compound; system; method; remark; result
Ge dangling bond with two Ge and one Si back-bond near the SiO2/Si0.25Ge0.75(001) interface, the Si0.25Ge0.75 relaxed; 0.5 Å into the Si0.25Ge0.75 from interface 2, total charge 0, reaction: Ge• + HCl → Ge-Cl + H; HISS; "one path at one site in one model; not checked against measurements"; "initial-state energy, EIS, with the lone neutral dangling bond and HCl in the gas phase as the energy zero 0.06 eV; EFS − E(DB⁰) − E(HCl, gas) 1.20 eV; E(separated products) − E(separated reactants) 1.11 eV"
silicon dangling bond back-bonded to three carbon atoms near the interface of Al2O3 with the (0001) face of 4H-SiC; 0.8 Å into the 4H-SiC from interface 1, the Si face, (0001), of 4H-SiC against Al2O3, total charge 0, reaction: Si• + HCl → Si-Cl + H; r²SCAN+rVV10; "one path at one site in one model; the start was held apart, and is no minimum; not checked against measurements"; initial-state energy, EIS, with the lone neutral dangling bond and HCl in the gas phase as the energy zero 0.60 eV